According to r²SCAN, V3Re (Fm-3m, No. 225) (element: N) has a mean binding energy of the N atoms taken up on filling of 1.18 eV.